{"compound": "Mg2Si", "space_group": "Fm-3m", "method": "r2SCAN", "density [g/cm³]": 2.00, "energy above competing phases [meV/atom]": -85, "cohesive energy [eV/atom]": 2.90, "measured": "density = 1.94 g/cm³ (cubic, 298 K)"}
{"compound": "NbCa3LiN4", "space_group": "I41/a", "method": "r2SCAN", "density [g/cm³]": 3.08, "energy above competing phases [meV/atom]": 67, "cohesive energy [eV/atom]": 4.89}